First-principles data

According to PBEsol ΔSCF on r2SCAN+rVV10 geometries, an O atom (bonded to C and Hf) of intact adsorbed Hf(OMe)4 on hydroxylated monoclinic HfO2(-111), with 2.3 terminal OH and 2.3 bridging OH per nm² (coverage 0.76 per nm²) (remark: its lab check passed, but had no case like this; a bond of the surface opens) has a binding energy Eb of the oxygen 1s level with respect to the vacuum level of the surface without adsorbates (calibrated to one measured line) of 536.70 eV and a ΔEB(O 1s) relative to the substrate line of 1.35 eV. According to PBEsol ΔSCF on r2SCAN+rVV10 geometries, an O atom (in C2H7OSi; bonded to H and Si; accepting an H bond from O) of the adsorbed product of the step O-SiMe2(NMe2)* + H2O → O-SiMe2(OH)* + HNMe2 (earlier: SiMe2(NMe2)2 binds at O-H and loses NMe2 as HNMe2) on amorphous SiO2 with 4.1 OH per nm² (coverage 0.69 per nm²) (remark: its lab check passed, but had no case like this; one small patch, and a learned potential made the glass; the surface is metastable, as it has a lower form; the product may have lower forms) has a binding energy Eb of the oxygen 1s level with respect to the vacuum level of the surface without adsorbates (calibrated to one measured line) of 538.57 eV and a ΔEB(O 1s) relative to the substrate line of 0.40 eV. At the r2SCAN ΔSCF on r2SCAN+rVV10 geometries level, a surface O atom (bonded to 3 Al, and to Hf of the adsorbate; 1.8 Å below the adsorbate-free surface's top heavy atom) beside intact adsorbed HfCl4 on a-Al₂O₃ with OH coverage of 7.2 nm⁻² (surface coverage 0.90 nm⁻²) (remark: its lab check passed, but had no case like this; one small patch, and a learned potential made the glass; the surface is metastable, as it has a lower form; a bond of the surface opens) shows a binding energy Eb of the oxygen 1s level with respect to the vacuum level of the surface without adsorbates (calibrated to one measured line) of 535.97 eV, a ΔEB(O 1s) relative to the substrate line of -0.06 eV, an O 1s XPS shift due to initial-state effects, measured from the substrate's own peak of 0.13 eV and a final-state contribution to the O 1s core-level shift relative to the substrate peak of -0.19 eV. According to RPBE ΔSCF on r2SCAN+rVV10 geometries, an O atom (in C5CrO5; bonded to C, and to Ru of the surface; one of 2 alike) of reacted Cr(CO)6 (split into C5CrO5 (on Ru) and CO (on Ru)) on Ru(0001), with a quarter layer of O in hcp hollows (2×2) (coverage 0.99 per nm²) (remark: its lab check passed, but had no case like this; other products may be lower) has an O 1s core-level binding energy (CLBE, Fermi-level reference, aligned to one measured peak) of 531.27 eV.